DFT results

Q: What does MACE-MPA-0+D3(BJ) (machine-learned potential) give for KNbSe$_{3}$ (space group No. 160)?
A: The volume is 27 A^3/atom.